DFT results

formula & space group & system & method & remark & result \\
\hline
rock salt ScSe & - & point defect Li_Sc, 1 out of 16 & PBEsol & - & substitution energy -0.2 eV \\
Zr2PdAl3 & P63/mmc & - & PET-OMat-S (machine-learned potential) & - & volume 17 Å3/atom \\
Rb2ZnGe & Cmcm & (010) facet, film thickness 11.8 Å & PET-OMAD-S+D3(BJ) (machine-learned potential) & - & specific surface energy 0.6 J/m² \\
Ca2Pd3Sn2 & R3m & point defect Na_Ca (11-fold site), with 25% sodium & LDA & - & density of electronic states g(E) within roughly 0.4 eV on either side of the Fermi level 0.486 states/eV per atom \\
CaIn6Sn & P4/mmm & neutral Ca vacancy, 32-atom cell, from the pure elements & r2SCAN & - & defect formation energy 1.8 eV \\
Mg2Sc2Ir4B & I4/mmm & (101) facet, film thickness 18.7 Å & r2SCAN & - & E_vac − EF 4.1 eV \\
BeCdSe2 & I-42d & (110) facet, film thickness 8.0 Å & SCAN & - & computed direct band gap 2.626 eV \\
Ga2Ti2O7 & P21/c & (010) facet, film thickness 9.8 Å & HSE06 & - & specific surface energy 0.9 J/m² \\
TiWP2 & P-3m1 & point defect Ti_W⁰, 36-atom host supercell, chemical potentials taken from the elemental phases & HSE06 & doubtful: it includes the strain energy of another functional's geometry & defect formation energy -1.6 eV \\
In2CuMnS4 & I-42m & neutral In vacancy, 32-atom cell & PBEsol+DMFT & - & largest long-lived d-shell local moment in the paramagnetic state 4.480 μ_B; highest instantaneous on-site magnetic moment of the d electrons 4.525 μ_B \\
Fe3Co & P4/nmm & - & EAM (force field) & - & volume 12 Å3/atom \\
Ru2ZnAl3 & P4/mmm & (101) facet, film thickness 11.7 Å & r2SCAN & - & E_vac − EF 3.9 eV \\